| Formula | Symmetry | Case | experimental value | Functional | Remark | Enthalpy of formation [eV/atom] |
|---|---|---|---|---|---|---|
| Pb2SnTiO6 | Amm2 | - | - | PBE | doubtful: it includes the strain energy of another functional's geometry | -1.79 |
| monoclinic Sb₃B₅As₈ | Pm | - | - | PET-MAD-S 1.6 (machine-learned potential) | - | 0.22 |
| orthorhombic Sr₃DyMn₂O₈ | Amm2 | - | - | PBE+U | - | -2.88 |
| tetragonal LaCo₂GeSi | I4mm | - | - | revPBE | doubtful: it includes the strain energy of another functional's geometry | -0.62 |
| trigonal ordered Sn₀.₅Si₀.₅C | P3m1 | ordered P3m1 structure with 12% unlike-atom pairs | - | PBE+D3 | doubtful: it includes the strain energy of another functional's geometry | 0.41 |
| Sc3TaO7 | C2221 | - | - | PBEsol | - | -3.37 |
| hexagonal TiNbN₂ | P-6m2 | - | - | PBE | doubtful: it includes the strain energy of another functional's geometry | -1.42 |
| cubic La₂TiMnO₆ | Fm-3m | - | - | LDA | - | -3.28 |
| orthorhombic Cu₂CoSnS₄ | Fmm2 | - | - | SCAN | doubtful: it includes the strain energy of another functional's geometry | -0.46 |
| tetragonal Ba₂SnPbO₆ | P4/mmm | - | - | MACE-MPA-0 (machine-learned potential) | - | -2.07 |
| Fe2PtCo | Pmmm | - | - | PET-OMat-S (machine-learned potential) | - | -0.10 |
| hexagonal ordered Ta₀.₅Nb₀.₅N | P-6 | - | - | PET-OMAD-S (machine-learned potential) | - | -1.31 |
| hexagonal WReS₂Te₂ | P-6m2 | - | - | PBE+D3(BJ) | - | -0.19 |
| Nb6CN2 | P-31m | P-31m order with 33% unlike pairs | - | WC | doubtful: it includes the strain energy of another functional's geometry | -0.92 |
| Ni3Cu3Sn2 | Amm2 | - | - | r2SCAN | doubtful: it includes the strain energy of another functional's geometry | -0.05 |
| monoclinic ZrWSn₂S₈ | C2/m | - | - | r2SCAN | - | -0.77 |
| V3RhB3 | Cmcm | - | - | PBE | - | -0.63 |
| trigonal ordered Ta₁.₅Nb₁.₅CS₂ | P-3m1 | - | - | rev-vdW-DF2 | doubtful: it includes the strain energy of another functional's geometry | -0.71 |
| ZrNbB4 | P6/mmm | - | - | LDA | - | -0.96 |
| MnFeAs | P4/nmm | - | - | SevenNet-l3i5 (machine-learned potential) | - | -0.20 |
| hexagonal CuSn₃ | P6₃/mmc | - | - | PBEsol | - | 0.15 |
| AlPS4 | I-4 | - | - | PBEsol | - | -0.58 |
| orthorhombic ordered In₀.₅Ga₀.₅P₀.₅As₀.₅ | Pmm2 | - | - | SCAN | doubtful: it includes the strain energy of another functional's geometry | -0.35 |
| monoclinic LiInV₂O₇ | C2 | - | - | PBE+U | - | -2.31 |
| orthorhombic In₂AlP₂Sb | Imm2 | - | - | PBE | - | -0.22 |
| trigonal ZrSi₃O₈ | P3 | - | - | PBEsol | - | -2.95 |
| tetragonal Ca₂LaGeP | P4mm | - | - | r2SCAN | - | -0.62 |
| orthorhombic SnSO₄ | Pnma | - | formation enthalpy -887 kJ/mol | MACE-MPA-0 (machine-learned potential) | - | -1.55 |
| trigonal ordered TlGaS₀.₂₅Se₁.₇₅ | P3m1 | - | - | PBE+D3(BJ) | - | -0.33 |
| cubic BiPb₂TaO₆ | Fm-3m | - | - | r2SCAN | doubtful: it includes the strain energy of another functional's geometry | -1.82 |
| rhombohedral ordered Sc₀.₅Ga₀.₅N | R-3m | - | - | PET-OMAD-S (machine-learned potential) | - | -1.11 |
| ZrGeO4 | I41/a | - | - | SevenNet-l3i5 (machine-learned potential) | - | -2.50 |